Simulation summary

## the product complex of the gas-phase protolysis SiF3NH2 + NH3 → SiF2(NH2)2 + HF, singlet
PW6B95-D3(BJ)//ωB97X-D3(BJ) results
remark: not checked against measurements
H − H(separated reactants) at 298 K: 39.9 kJ/mol

## wurtzite AlN [P63mc], K on Al's site, net spin 0 μB at charge +2 and 1 μB at charge +1
r2SCAN + one-dimensional multiphonon theory with HSE06 coupling results
remark: the spin is unsure; may be a broken-symmetry spin state; the carrier changes its orbital on the way; such values missed their lab check badly, and real capture can be far faster
σ$_p$(T = 300 K) for direct multiphonon capture of a hole at a defect of charge +1: 3.3e-19 cm²

## monoclinic ZrO$_2$, germanium dopant on a zirconium site complexed with a gallium dopant on a zirconium site, charge -1, atom: Ge with 6 O at 1.87 to 2.28 Å, part of the defect
DFT-r2SCAN results
ground-state Bader charge of Ge: 2.48 e

## amorphous In-Ga-O with In:Ga = 2:1, O atom (bonded to 2 In and 1 Ga; 2.72 Å from the defect) at an O vacancy holding one H (charge +1; as H on metal; the missing O was bonded to 2 In and 2 Ga; nearest metals Ga at 1.8 Å, In at 2.2 Å, Ga at 2.3 Å, In at 2.4 Å and Ga at 3.4 Å)
LAK on r2SCAN geometries results
remark: such values missed their lab check; a learned potential made the glass; the structure isn't a minimum in HSE06
¹⁷O quadrupolar coupling constant C_Q: 4.79 MHz

## low-cristobalite SiO$_2$(101) (single-silanol coverage: 4.9 nm⁻²), band of the rock of CH3 bonded to C (the lower in wavenumber of 2 such; one mode per cell) at the reacting site after the step O-H* + Hf(MeCp)2Me(OMe) → O-Hf(MeCp)Me(OMe)* + MeCpH, 1.6 nm² supercell
DFT-PBEsol results
remark: such values missed their lab check in r2SCAN+rVV10; the product may have lower forms
harmonic vibrational wavenumber ν̃: 951 cm⁻¹

## adsorbate-free Ir(111), C atom (in C2H5Ga; bonded to 3 H and C) of reacted GaEt3 (split into C2H5Ga (on Ir) and 2 × C2H5 (on Ir)), adsorbed at a surface density of 0.98 × 10¹⁴ per cm²
PBEsol ΔSCF on r2SCAN+rVV10 geometries results
remark: its lab check passed, but had no case like this; other products may be lower; a charge-transfer final state, so the main line may lie higher
C 1s binding energy (referenced to the Fermi level, calibrated to one measured line): 284.47 eV

## R3m InGaZnO$_4$ with 11.1% of the Ga atoms replaced by Lu (1.4×10²¹ cm⁻³), crystal with separate Ga and Zn layers, neutral dopants in a periodic supercell, undoped r2SCAN lattice parameters, without SOC
DFT-r2SCAN results
remark: not checked against measurements
electron–dopant scattering potential (rms matrix element × cell volume) for states 0.73 Å⁻¹ apart and 1.51 eV from the band edge: 48 eV Å³

## B4 ZnO, sodium dopant on a zinc site complexed with a silver dopant on a zinc site, charge state -1, total spin 1/2, point group approx. Cs
DFT-HSE06 results
remark: sensitive to the k-mesh
combined contribution of all silver atoms to the net spin magnetisation: 0.43 electrons
combined contribution of all sodium atoms to the net spin magnetisation: 0.00 electrons
combined contribution of all oxygen atoms to the net spin magnetisation: 0.56 electrons
combined contribution of all zinc atoms to the net spin magnetisation: 0.01 electrons

## bare (110) face of GaAs, surface Ga atom (bonded to 3 As, and to F of the adsorbate; 0.2 Å below the adsorbate-free surface's top heavy atom) beside reacted XeF2 (split into Xe (with no bond to the surface), F (on Ga) and F (on As)), adsorbed at a surface density of 0.74 × 10¹⁴ per cm²
r2SCAN+rVV10 results
remark: other products may be lower
length of the shortest gallium–arsenic bond: 2.42 Å
largest bond length d(Ga–As): 2.55 Å
interatomic distance of the Ga-F bond (substrate to adsorbate): 1.78 Å

## bixbyite-structure Y$_2$O$_3$(111) fluorinated to 3.1 F per nm², ligand transfer F* + AlCl(CH3)2 → CH3* + AlFCl(CH3), which hands CH3 to a top Y atom (originally bonded to 3 O and 3 F), surface unit cell of 1.94 nm²
r2SCAN+rVV10 results
remark: the ligand ends on another atom
difference in zero-point vibrational energy between the separated products and the separated reactants: -0.04 eV

## gaseous SnH2Ph, name: dihydrido(phenyl)tin
G0W0@ωB97X-D3(BJ)//ωB97X-D3(BJ) results
remark: not checked against measurements
binding energy of occupied level 1, counted from the highest, with levels of like energy grouped: 7.8 eV
binding energy of occupied level 2, counted from the highest, with levels of like energy grouped: 9.3 eV
binding energy of occupied level 3, counted from the highest, with levels of like energy grouped: 9.6 eV
binding energy of occupied level 4, counted from the highest, with levels of like energy grouped: 10.4 eV
binding energy of occupied level 5, counted from the highest, with levels of like energy grouped: 10.6 eV
binding energy of occupied level 6, counted from the highest, with levels of like energy grouped: 11.4 eV

## c-BAs, niobium dopant on a boron site, μ$_i$ = μ$_i$(pure element) for every species
r2SCAN with HSE06 band edges results
remark: not checked against measurements
ΔH$_f$ (E$_F$ = E$_{VBM}$ + E$_g$/2): 4.65 eV
equilibrium charge state for a mid-gap Fermi level: 0.00 e

## amorphous In-Ga-Zn oxide (In:Ga:Zn = 1:4:1), O atom (bonded to 2 In and 1 Ga at 1.89 to 2.12 Å), defect-free, quenched sample 3
HSE06 on r2SCAN geometries results
remark: such values missed their lab check; a learned potential made the glass
¹⁷O quadrupolar coupling constant C_Q: 4.92 MHz

## h-BN, boron antisite on the nitrogen site complexed with an aluminum dopant on a boron site, at the measured lattice, charge +1, spin 1/2, about Cs symmetry, nucleus: B with 2 N at 1.40 to 1.46 Å and 1 B at 1.60 Å, 1.6 Å from the atom with the most spin, mean of 2 alike
DFT-HSE06 results
remark: in a test radical the isotropic part was over 25% off the all-electron value
principal ¹¹B hyperfine coupling constant of smallest magnitude: -15.4 MHz
middle ¹¹B hyperfine tensor eigenvalue (ordered by magnitude): -21.6 MHz
¹¹B hyperfine tensor eigenvalue of largest magnitude: -23.9 MHz
core-polarization correction to the ¹¹B Fermi-contact hyperfine coupling: 0.49 MHz

## fluorinated monoclinic HfO$_2$(-111) surface (18.3 F/nm²), O atom (bonded to H and O, and to Hf of the surface; donating an H bond to F) of intact adsorbed H2O2, adsorbed at a surface density of 0.76 × 10¹⁴ per cm²
HSE06 ΔSCF on r2SCAN+rVV10 geometries results
remark: not checked against measurements; the surface is metastable, as it has a lower form; a bond of the surface opens; less sure, as electrons probably drifted into a level that the hole pulls down
O 1s core-electron binding energy shift (ΔCEBE) from the O with bonded neighbours H and O in H$_2$O$_2$ vapour: 0.71 eV

## ZrHfO$_4$ [Pc], oxygen monovacancy complexed with a scandium dopant on a hafnium site, polar orthorhombic phase, Hf and Zr in alternate (001) planes, charge -1, on the O site with 2 Hf at 2.13 to 2.25 Å and 2 Zr at 2.13 to 2.26 Å, atom: Sc with 6 O at 2.06 to 2.25 Å, part of the defect
PBEsol ΔSCF on r2SCAN geometries results
remark: such values missed their lab check, which had only other elements
Sc 2p core-level binding energy shift relative to substitutional Sc on the Hf site in charge state -1: -0.93 eV

## adsorbate layer of CN on NiAl(100) with Al termination, 1.0 nm² surface supercell
RPBE//rev-vdW-DF2 results
remark: not checked against measurements
coverage-dependent average formation energy per adsorbate, θ = 9.0 nm⁻², relative to CH$_4$, NH$_3$ and H$_2$ in the gas phase: 2.67 eV

## H$_2$O on the bare 4H-SiC(11-20) surface, coverage 0.93 per nm², reacted: split into OH (on Si) and H (on C), 1 O-H bond opened
r2SCAN+rVV10 results
E$_c$^nl contribution to E$_{ads}$: -0.12 eV

## C [Fd-3m], Pt on C's site, charge 0, atom: C with 3 C at 1.43 to 1.53 Å and 1 Pt at 1.84 Å, 1.8 Å from the defect
r2SCAN ΔSCF results
remark: such values missed their lab check; the ground state's spin is unsure; one k-point can split like atoms by about 0.3 eV
C 1s core-electron binding energy shift (ΔCEBE) relative to the pristine lattice: -2.02 eV
C 1s initial-state CLS vs. defect-free bulk: -1.47 eV
ΔE$_B$(C 1s) due to final-state effects (vs. the pristine host): -0.55 eV

## lone Cu adatom at a square-microfaceted A step on Au(111)
transition-state theory on PBEsol with r2SCAN+rVV10's prefactor results
remark: the same calculation in r2SCAN+rVV10 missed its lab check on barriers
Γ$_{hop}$ per path for step descent at 25 °C: 200000 s⁻¹
Γ$_{hop}$ per path for step descent at 100 °C: 5.4e+06 s⁻¹
Γ$_{hop}$ per path for step descent at 250 °C: 2.3e+08 s⁻¹
Γ$_{hop}$ per path for step descent at 400 °C: 1.8e+09 s⁻¹

## aqueous hydrolysis, with H$_3$PO$_4$ assisting, of the Si-O bond joining Si(CH$_3$)$_3$ and OSi(OH)$_3$ in a silylated-oxide or low-k-film cluster model, direct mechanism with no adduct intermediate, 3 additional explicit waters, etchant concentration 1 mol/L
ωB97M-V/SMD//B3LYP-D4 results
remark: this method missed its lab check
electronic energy change on forming the reactant complex from the isolated reactants: -42.5 kJ/mol

## Hf$_{0.5}$Zr$_{0.5}$O$_2$ (Pca2₁), (011) film with ε$_{xx}$ = ε$_{yy}$ = -1% in the film plane, one Hf$_{16}$Zr$_{16}$O$_{64}$ SQS supercell, homogeneous reversal via space group Pbcm, O atoms traversing the cation planes
DFT-PBEsol results
remark: the same calculation in r2SCAN+rVV10 missed its lab check; real films switch at far lower fields
E$_c$ (intrinsic, max. path slope, forward): 16.4 MV/cm
backward-switching intrinsic E$_c$, from the steepest gradient of the energy–polarization path: 16.4 MV/cm

## MoO(OH)_ads + H_ads → MoO_ads + H$_2$O_ads on the Si termination of hexagonal MoSi$_2$(10-11)
rev-vdW-DF2 results
remark: this method missed its lab check; the saddle is only one stage's, and another may be higher; the barrier may be far too high, as the path may not begin at the reactant's lowest pose; DFT didn't follow the whole path
E$_{TS}$ − E$_{IS}$, with the reactants adsorbed separately as the initial state: 1.98 eV

## short-circuited thin-film capacitor of (001)-oriented P4mm KNbO$_3$ contacted by the LaO planes of two LaNiO$_3$(001) electrodes, 17 cation planes thick, ending in NbO2, cubic perovskite LaNiO3 strained to fit the film, started as one domain, polarity named as it started
PBEsol on r2SCAN+rVV10 geometries results
remark: not checked against measurements; the film split into two opposed domains, so its polarization and field are only means; sensitive to the k-mesh; carriers spilled into the film in r2SCAN+rVV10, so barriers and fields reflect a pinned band edge, not the interface; rough, as the potential in the film isn't linear
out-of-plane electric field E$_z$ inside the film (negative if antiparallel to P): -0.1 MV/cm